A C_{O} center in monoclinic gallia (in its lowest form at each charge) was studied in DD-r²SCAN (remark: not checked against measurements), where its relaxation volume in charge state 0 equals 5.7 Å^3, its slope of the defect formation energy versus biaxial strain in the (001) plane (tensile positive) for charge state 0 equals -260 meV/% and its strain derivative of the defect formation energy under uniaxial tension along [100], charge state 0 equals -109 meV/%.